| Formula | Symmetry | System | Functional | Result |
|---|---|---|---|---|
| cubic caesium silver bismuth bromide | - | (001) biaxial strain, ε = +1.5% | PBEsol | atomic volume 35.7 Å³/atom |
| Cu5Au3 | Cmmm, no. 65 | (001) biaxial strain, ε = +1.2% | HISS+SOC | mean density of states in a window of roughly ±0.2 eV centred on E_F 0.202 states/eV per atom; E(ε) − E(0) 1.329 meV per atom; mean in-plane stress (negative in compression) 1.319 GPa |